Calculations on t-phase Hf$_{0.5}$Zr$_{0.5}$O$_{2}$ (space group P42/nmc) with 3.12 cation% Y and 3.12 cation% Ta (stress-free, one quasi-random Hf15Zr15YTaO64 cell) with DFT (LDA) (remark: the same calculation in r2SCAN+rVV10 missed its lab check) yield an energy relative to the polar Pca21 phase of 34.9 meV per formula unit.